Calculated properties

UCuPO [P4/nmm], (100) surface, 7.4 Å film / rVV10 / E_surf: 1.46 J m-2
intermetallic Mg₃RhCu₂ [P4/mmm], (110)-oriented surface, film 4.4 angstroms in thickness / PET-OMAD-S (machine-learned potential) / E_surf: 1.14 J m-2
intermetallic Ag₂Cu₃ [P4/nmm], (100)-oriented surface, film 11.5 angstroms in thickness / HSE06 (remark: doubtful: it includes the strain energy of another functional's geometry) / E_surf: 1.13 J m-2
lanthanum hafnium arsenide (La₄HfAs₅) [I4], (110)-oriented surface, film 13.3 angstroms in thickness / r2SCAN / E_surf: 0.99 J m-2
Ti2Zn5Si [Pbam], (100) surface, 13.7 Å film / MACE-MPA-0 (machine-learned potential) / E_surf: 1.71 J m-2
intermetallic MgY₂ [P4/mmm], (110)-oriented surface, film 7.8 angstroms in thickness / WC (remark: doubtful: it includes the strain energy of another functional's geometry) / E_surf: 1.11 J m-2
Hf₃Ti₃Ge₂Si [P6̄2m], (101̄0)-oriented surface, film 6.0 angstroms in thickness / PET-OMat-S (machine-learned potential) / E_surf: 2.01 J m-2
Ti3Sn2N5 [C2/m], (100) surface, 15.0 Å film / PBEsol / E_surf: -0.70 J m-2
intermetallic Pd₅Au₇ [C2/m], (100)-oriented surface, film 19.3 angstroms in thickness / mBEEF (remark: doubtful: it includes the strain energy of another functional's geometry) / E_surf: 1.17 J m-2
Pt3Ag2 [I4/mmm], (001) surface, 10.1 Å film / PBEsol / E_surf: 1.22 J m-2
intermetallic PtCu₄ [I4/m], (001)-oriented surface, film 3.7 angstroms in thickness / HSE06 (remark: doubtful: it includes the strain energy of another functional's geometry) / E_surf: 1.51 J m-2
MgYSc2Zn4 [R-3m], (10-10) surface, 6.8 Å film / HSE06 (remark: doubtful: it includes the strain energy of another functional's geometry) / E_surf: 1.33 J m-2